crystal  symmetry  method  directional harmonic mean hole mass ⟨1/m_h*⟩⁻¹ [m0]
NbVO5  Cm  DFT-PBEsol  2.064